1. CH3CH2I* → CH2CH2I* + H* on Ru(0001) precovered with 9.8 CO/nm², supercell area of 1.02 nm²: harmonic transition-state theory on RPBE//rev-vdW-DF2 (remark: only an estimate, as no saddle converged; further bonds break past the saddle; the reactant is unbound in this method, so this means little) log10 of the forward rate constant in s⁻¹ (200 °C) -5.8, log10 of the forward rate constant in s⁻¹ (300 °C) -2.7, log10 of the forward rate constant in s⁻¹ (400 °C) -0.6
2. MoO2Cl2* → MoOCl2* + O* on Mo(110) precovered with 3.6 CH3/nm², supercell area of 1.12 nm²: harmonic transition-state theory on RPBE//rev-vdW-DF2 (remark: may be too fast, as any rise to the separated fragments isn't counted) log10 of the forward rate constant in s⁻¹ (200 °C) 12.5, log10 of the forward rate constant in s⁻¹ (300 °C) 12.6, log10 of the forward rate constant in s⁻¹ (400 °C) 12.6, log10 of the reaction probability per collision from the gas (300 °C, if the layer doesn't block it) 0.0
3. conversion of adsorbed Rh(acac)3 into adsorbed Rh(CH3C(O)CHC(CH2)O)(acac)2 plus adsorbed H on Rh(211) covered beforehand with 5.6 O per nm², 1.78 nm² cell, acac: acetylacetonate: harmonic transition-state theory on rev-vdW-DF2 (remark: this method missed its lab check on clean surfaces' barriers; may be too fast, as any rise to the separated fragments isn't counted) log10 of the forward rate constant in s⁻¹ (200 °C) 7.9, log10 of the forward rate constant in s⁻¹ (300 °C) 8.7, log10 of the forward rate constant in s⁻¹ (400 °C) 9.2
4. the reaction Ir(EtCp)(cod)* → Ir(EtCp)* + cod* on Ir(111) precovered with 5.6 NH per nm², 1.61 nm² cell, cod: 1,5-cyclooctadiene: harmonic transition-state theory on r2SCAN+rVV10//rev-vdW-DF2 (remark: the same calculation in rev-vdW-DF2 missed its lab check on clean surfaces' barriers; the layer has a lower arrangement that the search missed; the search may have missed a lower arrangement of the layer; the path may rise further; only an estimate, as no saddle converged; may be too fast, as any rise to the separated fragments isn't counted; DFT didn't follow the whole path) log10 of the forward rate constant in s⁻¹ (200 °C) -12.2, log10 of the forward rate constant in s⁻¹ (300 °C) -7.6, log10 of the forward rate constant in s⁻¹ (400 °C) -4.5, log10 of the reaction probability per collision from the gas (300 °C, if the layer doesn't block it) -14.2